Calculated properties

- 3C-SiC in F-43m, interstitial N: DFT-r2SCAN distance from the N atom to its nearest neighbour, C (charge 0) 1.39 Å